Computed values

At the r2SCAN + spin-orbit coupling level, monoclinic Br₈Hg₂PdRb₂ (C2/m, no. 12) shows a valence spin splitting of 0.00 meV, a valence spin splitting coefficient α of 0.00 eV Å, a conduction spin splitting of 0.00 meV and a conduction spin splitting coefficient α of 0.00 eV Å.

According to r2SCAN + spin-orbit coupling, tetragonal barium tin tetrafluoride (BaSnF₄) (P4/nmm, no. 129) has a valence spin splitting of 0.00 meV, a valence spin splitting coefficient α of 0.00 eV Å, a conduction spin splitting of 0.00 meV and a conduction spin splitting coefficient α of 0.00 eV Å.

At the r2SCAN + spin-orbit coupling level, monoclinic Ge₂MgNa₄Se₆ (C2, no. 5) shows a valence spin splitting of 51 meV and a conduction spin splitting of 7 meV.

According to r2SCAN + spin-orbit coupling, Ni2In-type strontium dihydride has a valence spin splitting of 0.00 meV, a valence spin splitting coefficient α of 0.00 eV Å, a conduction spin splitting of 0.00 meV and a conduction spin splitting coefficient α of 0.00 eV Å.

According to r2SCAN + spin-orbit coupling, triclinic Ag₈SeTe₃ (P1, no. 1) has a valence spin splitting of 35 meV, a conduction spin splitting of 21 meV and a conduction spin splitting coefficient α of 0.57 eV Å.

According to r2SCAN + spin-orbit coupling, Ba2SiP4 (Pnma) has a valence spin splitting of 0.00 meV, a valence spin splitting coefficient α of 0.00 eV Å, a conduction spin splitting of 0.00 meV and a conduction spin splitting coefficient α of 0.00 eV Å.

At the r2SCAN + spin-orbit coupling level, orthorhombic CuScSe₃Sr (Pnma, no. 62) shows a valence spin splitting of 0.00 meV, a valence spin splitting coefficient α of 0.00 eV Å, a conduction spin splitting of 0.00 meV and a conduction spin splitting coefficient α of 0.00 eV Å.

According to r2SCAN + spin-orbit coupling, monoclinic H₄NaO₈PS (P2₁, no. 4) has a valence spin splitting of 0.00 meV and a conduction spin splitting of 0.00 meV.